Calculated properties

When a Mo₄GaTe₄Se₄(111) slab (F4̄3m, cubic) (Ga termination above Se, from the bulk band edges) is calculated with r²SCAN, the conduction band minimum below the vacuum level is 5.11 eV.
When a neutral Rb vacancy in Rb2LiVS4 (Fddd) (Rb-rich) is calculated with r²SCAN+rVV10, the defect formation energy (no ionic relaxation) is 4.45 eV.